Calculated properties

compound, space group, system, functional, remark, result
2H-MoS2, P63/mmc, Ba on Mo's site, r2SCAN+rVV10 with HSE06 band edges, a charge may not be stable; not converged with the cell's size, ε(+1/0) − E_v 0.09 eV; E_c − ε(+1/0) 1.39 eV; ε(-1/-2) − E_v 1.20 eV; E_c − ε(-1/-2) 0.28 eV
one In atom dissolved in the fluorosilicate dielectric (SiOF) with 7% F, -, averaged over the lowest-energy site in each cell, DD-PBE0 on r2SCAN geometries, not checked against measurements; the glass is a bond-switching model, ε(+3/+2) − E_v 2.50 eV; ε(+2/+1) − E_v 2.55 eV; ε(+1/0) − E_v 8.03 eV
oxygen interstitial (O_i) in a-In-Ga-Zn-O with In:Ga:Zn = 1:2:1, -, "at a site where it rests at charge 0 as a peroxide ion, with O bonded to Zn at 2.04 Å, Zn at 2.04 Å, Zn at 2.05 Å, and O bonded to Ga at 2.01 Å, In at 2.20 Å", r2SCAN, "a learned potential made the glass; not checked against measurements, and a related check on crystals missed; one site in one model; includes a lasting rearrangement of the glass", ε(0/-2) − E_v 0.63 eV
Ga1 In1 O4 Zn1, No. 10, "W_In-Zn_Ga, cation-ordered supercell, global-minimum configuration found per charge state", r2SCAN, not checked against measurements, "ε(+2/+1) − E_v 1.58 eV; d(E_T − E_V)/dp, +2/+1 level -32 meV/GPa; pressure coefficient of E_C − ε(+2/+1) 52 meV/GPa"
Sn-site Mg in free-standing 1T-SnS2 single layer, -, -, r2SCAN+rVV10 with spin–orbit coupling, the same atoms are lower as another defect; such values missed their lab check, ε(+2/+1) − E_v -0.37 eV; E_c − ε(+2/+1) 2.33 eV; ε(+2/+1) vs. vacuum -7.48 eV; ε(+1/0) − E_v 0.17 eV; E_c − ε(+1/0) 1.78 eV; ε(+1/0) vs. vacuum -6.94 eV
4H-SiC, -, "Re_Si, at the h site of Si, total magnetic moment 1 μ_B for q = 0 and 0 μ_B for q = -1", DD-r2SCAN, -, ε(0/-1) − E_v 2.82 eV; E_c − ε(0/-1) 0.68 eV
α-Al2O3, R-3c, "C on O's site next to interstitial H, in its lowest form at each charge", HSE06, not checked against measurements, "ε(+1/0) − E_v 2.57 eV; d(E_T − E_V)/dp, +1/0 level -5 meV/GPa; pressure coefficient of E_C − ε(+1/0) 56 meV/GPa"
Al1 As4 In3, No. 215, "H_As, ordered phase of the alloy", DD-RSH-CAM, "spin-orbit coupling matters here, and is left out", ε(+2/0) − E_v 0.45 eV; E_c − ε(+2/0) 0.70 eV
Ni on Se's site in free-standing monolayer 1T-PtSe2, -, -, dielectric-dependent range-separated hybrid r2SCAN, an unsure charge correction; such values missed their lab check, ε(-1/-2) − E_v 2.65 eV; E_c − ε(-1/-2) -0.18 eV; ε(-1/-2) vs. vacuum -3.79 eV
monoclinic HfO2, No. 14, "Rh_Hf, total magnetic moment 0 μB for q = -1 and 1 μB for q = -2", DD-r2SCAN, -, ε(-1/-2) − E_v 4.51 eV; E_c − ε(-1/-2) 2.07 eV
N adatom on a freestanding 2H-WS2 monolayer, -, -, r2SCAN+rVV10, the same atoms are lower as another defect; such values missed their lab check, ε(+1/0) − E_v 0.14 eV; E_c − ε(+1/0) 1.83 eV; ε(+1/0) vs. vacuum -5.81 eV; ε(0/-1) − E_v 1.34 eV; E_c − ε(0/-1) 0.63 eV; ε(0/-1) vs. vacuum -4.61 eV
As2 Se3, No. 12, "Zn_As, Wyckoff letter i, multiplicity 4, bonded to 6 Se, mean bond length 2.68 Å", DD-RSH-CAM + a hydrogenic model with r2SCAN's band mass, this method missed its lab check, ε(0/-1) − E_v 0.00 eV; E_c − ε(0/-1) 0.94 eV
extra ruthenium atom in H-free silicon oxycarbide glass containing 9% C, -, averaged over the lowest-energy site in each cell, HSE06 on r2SCAN geometries, not checked against measurements; the glass is a bond-switching model, ε(+3/+2) − E_v 0.11 eV; ε(+2/+1) − E_v 1.48 eV; ε(+1/0) − E_v 2.29 eV; ε(0/-1) − E_v 4.28 eV
vacancy of W in free-standing monolayer WSe2 (2H) under 2% biaxial compression, -, -, HSE06, such values missed their lab check, ε(+1/0) − E_v 0.13 eV; E_c − ε(+1/0) 2.02 eV; ε(+1/0) vs. vacuum -5.28 eV; ε(0/-1) − E_v 1.12 eV; E_c − ε(0/-1) 1.03 eV; ε(0/-1) vs. vacuum -4.28 eV
cubic Y2O3, Ia-3, "Cu on Y's site, in its lowest form at each charge", HSE06, its two charges lie on unlike sites or axes; not checked against measurements, "ε(0/-1) − E_v 1.47 eV; d(E_T − E_V)/dp, 0/-1 level 61 meV/GPa; pressure coefficient of E_C − ε(0/-1) -32 meV/GPa"
Cl-for-S substitution in suspended single-layer SnS with puckered (phosphorene-like) structure, -, -, r2SCAN+rVV10, such values missed their lab check, ε(+1/-1) − E_v 1.57 eV; E_c − ε(+1/-1) 0.30 eV; ε(+1/-1) vs. vacuum -3.38 eV